Calculated properties

When the (110) surface of TaNbMoCr (space group F-43m) (8.9 Å film) is calculated with HSE, the density of states within about 0.2 eV of the Fermi energy is 0.822 states/eV per atom. When Ba2CaNbO6 (space group C2/m) is calculated with EV93, the density of states within about 0.2 eV of the Fermi energy is 1.017 states/eV per atom. We ran r²SCAN on the (100) surface of Pt5Sn (space group C2/m) (16.7 Å film) and found that its density of states within about 0.2 eV of the Fermi energy is 0.898 states/eV per atom. When the (110) surface of Mg5ZnGa4 (space group P4/mmm) (7.0 Å film) is calculated with LDA (remark: doubtful), the density of states within about 0.2 eV of the Fermi energy is 0.382 states/eV per atom.